Simulation summary

Within rev-vdW-DF2, the reaction CH3CH(CH3)OH* → CH3CH(CH3)O* + H* on Ir(111) precovered with 1.9 (MeCp) per nm² (1.61 nm² cell) is found to have a O-H distance in the transition state (breaking bond) of 1.43 Å, a magnitude of the transition state's imaginary frequency (rigid slab) of 900 cm-1, a net Bader charge on the adsorbate in the transition state of -0.25 e and a zero-point correction to the forward barrier of -0.18 eV.